DFT results

1. Ga₈Ni₃Y₃ in Cm: DFT (PBEsol) crystallographic density Dx 7.06 g/cm3, density of states at the Fermi energy 0.47 per eV per atom
2. Fe3Ir13 in Amm2: PBEsol+DMFT at 600 K with a fixed double counting spectral weight on magnetic ions normalised to the total at the poorer edge of the DMFT energy gap, assigned 0 if there is no gap or a broad band sets it 0.00 %
3. fcc Co(331) surface: r2SCAN meta-GGA surface energy γ 2.7 J/m2; vs expt.: Co (Fm-3m): mean surface energy 2.282 J/m² (high temperature, near melting point)
4. CaBeO2 in I-42d: AFQMC on cohesion (with the RPA's size correction) E_coh (AFQMC) 5.651 eV/atom, ratio of the correlation contribution to the total cohesive energy 29 %
5. Cs2LiBiF6 in Fm-3m: r2SCAN meta-GGA net magnetic moment μ 0.0 μB per atom
6. InCuCe in P6̄2m: r2SCAN meta-GGA (remark: the magnetic order is undecided) largest atomic magnetic moment 1.05 μ_B, saturation magnetization 0.22 T, magnitude of the spin polarisation P at the Fermi energy 51 %, energy by which FM order is favored over the best competing order 0.0 meV per magnetic atom
7. SrCa5O6 in C2/m: r2SCAN meta-GGA crystallographic density Dx 3.71 g/cm3, decomposition energy ΔEd (compound minus competing phases) 19 meV per atom, cohesive energy 5.59 eV/atom
8. Ru2MnSn in Fm-3m: r2SCAN meta-GGA volume per atom 15 Å3/atom